Computed values

Formula	Case	Theory	Remark	two-body interaction energy at 1.3 Å separation [eV]	two-body interaction energy at 1.4 Å separation [eV]	two-body interaction energy at 1.5 Å separation [eV]	two-body interaction energy at 1.6 Å separation [eV]	two-body interaction energy at 1.8 Å separation [eV]	two-body interaction energy at 2 Å separation [eV]
pair of neutral Kr and In atoms in vacuum	lowest electronic state found, relative to the separate atoms	scalar-relativistic Hartree-Fock	not checked against measurements	65.90	46.21	32.67	23.23	11.96	6.345